With PET-OMAD-S+D3(BJ) (machine-learned potential), we obtain for GaAlSeS (P3m1) a bulk modulus B of 40 GPa.

With PBEsol on HSE06 bands + spin-orbit coupling, we obtain for Al$_2$GaN$_3$ (P$\bar{3}$m1, No. 164) (at 2 GPa) a direction-averaged μ$_e$ at 300 K of 537.0 cm2/V·s, a 300 K electron mobility parallel to the basal plane of 522.1 cm2/V·s, a c-axis component of the electron mobility tensor at 300 K of 566.9 cm2/V·s, a one-third of the trace of the hole mobility tensor at 300 K of 33.24 cm2/V·s, a basal-plane μ$_p$ at 300 K of 34.14 cm2/V·s and a hole mobility μ$_h$ along [001] at 300 K of 31.44 cm2/V·s.

Calculations on InSe (C2/m) (-3% uniaxial strain along [001]) with HSE06+D3 yield a longest Se–neighbour distance in the first coordination sphere of 2.670 Å and an avg. transverse strain ε$_T$ of 0.446 %.

With DFT-HSE06, we obtain for SrZnCu2As2 (P-3m1) a density of states within about 0.2 eV of the Fermi energy of 0.025 states/eV per atom.

Calculations on GaTaP (P4/nmm, No. 129) with DFT-r2SCAN yield a lowest optical phonon frequency at Γ (imaginary shown as negative) of 92.04 cm⁻¹.

Calculations on InLaCa$_2$N (P4/mmm, No. 123) with DFT (LDA) yield a calculated bandgap of 0.00 eV.

With DFT-HSE06, we obtain for rhombohedral AlGaIn₂P₄ (R3m) an E$_f$ of -0.45 eV/atom.

With DFT-PBEsol, we obtain for Pb$_2$ZnPdLa (I$\bar{4}$m2, No. 119) an atomic volume of 24.1 Å³ per atom.

Calculations on Y3SbBi2 (P-3m1) with DFT-r2SCAN yield an atomic volume of 31.0 Å³ per atom.

With DFT-r2SCAN, we obtain for CuAgTi (I4mm, No. 107) a free-carrier plasma energy in the c direction of 2.692 eV, a direction-averaged ρλ of 18.24 10⁻¹⁶ Ω m², a product of resistivity and electron mean free path in the ab plane of 15.81 10⁻¹⁶ Ω m² and an out-of-plane (c-axis) ρλ product of 26.34 10⁻¹⁶ Ω m².

Calculations on Zn$_5$SeTe$_4$ (Imm2, No. 44) with Stillinger-Weber (force field) yield a VRH shear modulus G of 24.58 GPa, a Young's modulus (Voigt–Reuss–Hill average) of 65.05 GPa, a Poisson's ratio (Hill) of 0.323, a speed of sound (longitudinal, polycrystalline) of 4.101 km/s, a S-wave velocity of the polycrystalline material of 2.096 km/s and a θ$_D$ from elastic constants of 232.5 K.

With DFT-r2SCAN, we obtain for W$_2$Nb$_2$CN (I$\bar{4}$m2, No. 119) an intrinsic resistivity at 300 K of 22.8 μΩ-cm.

With WC, we obtain for InCuSSe (I2$_1$2$_1$2$_1$, No. 24) (-2.25% [001] uniaxial strain) a strain energy of 1.496 meV per atom and a σ (uniaxial, tension positive) of -0.877 GPa.

With PET-MAD-S 1.6 (machine-learned potential), we obtain for ZnAgCd (P$\bar{6}$m2, No. 187) a c$_{44}$ of 12.11 GPa, a Poisson's ratio (Hill) of 0.369, a speed of sound (longitudinal, polycrystalline) of 3.472 km/s, a S-wave velocity of the polycrystalline material of 1.584 km/s and a θ$_D$ from elastic constants of 204.8 K.

Calculations on Rb$_4$Br$_3$I (Cmmm, No. 65) with DFT-PBEsol (remark: without LO-TO splitting) yield a highest phonon wavenumber at q = 0 (without LO–TO splitting) of 95 cm⁻¹.

With DFT-PBEsol, we obtain for GaV$_2$C (P6$_3$/mmc, No. 194) ((0001) biaxial strain, ε = -1.5%) an atomic volume of 11.4 Å³ per atom.